First-principles data

SevenNet-0 (machine-learned potential) predicts that orthorhombic Al2 B3 Sb5 (space group Imm2, orthorhombic) has a Voigt–Reuss–Hill shear modulus of 27.75 GPa, a Young's modulus (Voigt–Reuss–Hill average) of 74.42 GPa, a Poisson's ratio (Hill) of 0.341, a HV (empirical estimate) of 4.190 GPa, a longitudinal acoustic velocity (polycrystalline average) of 4.697 km/s and a S-wave velocity of the polycrystalline material of 2.307 km/s.

MACE-MPA-0 (machine-learned potential) predicts that tetragonal Ba2 Cr1 Mn1 O6 (space group P4/mmm, tetragonal) (remark: not the ground state) has a Voigt–Reuss–Hill shear modulus of 68.89 GPa, a Young's modulus (Voigt–Reuss–Hill average) of 170.6 GPa, an elastic stiffness coefficient c11 of 209.2 GPa, an elastic stiffness coefficient c12 of 83.07 GPa, an elastic stiffness coefficient c13 of 73.54 GPa and an elastic stiffness coefficient c33 of 128.6 GPa.

PBE+D3 predicts that rhombohedral Ga1 P1 (space group R-3m, rhombohedral) has a Voigt–Reuss–Hill shear modulus of 50.10 GPa, a Young's modulus (Voigt–Reuss–Hill average) of 123.4 GPa, a relative energy vs. the sphalerite-type polymorph of 116.0 meV per atom, a Poisson's ratio (Hill) of 0.232 and a HV (empirical estimate) of 7.566 GPa. In experiments on Ga1 P1 (F-43m), the shear modulus is 56.5 GPa, the Young's modulus is 140 GPa, the Poisson's ratio is 0.31 (single crystal) and the Knoop hardness is 9.45 GPa (25 g load, varies by ±1550 MPa with indenter orientation).

DFT (PBE) predicts that rhombohedral O3 Sb1 Tl1 (space group R-3, rhombohedral) has a Voigt–Reuss–Hill shear modulus of 10.89 GPa, a Young's modulus (Voigt–Reuss–Hill average) of 27.52 GPa, an elastic stiffness coefficient c11 of 111.7 GPa, an elastic stiffness coefficient c12 of 46.51 GPa and an elastic stiffness coefficient c13 of 2.03 GPa.